RPBE predicts that the (114) Fe3Rh4Si surface (space group I4/mmm, #139) has a DFT (RPBE) adsorption energy for O* of -0.234 eV.